Simulation summary

MACE-MPA-0 (machine-learned potential) run on TiCu3 (Pm-3m) finished: formation energy = 0.09 eV per atom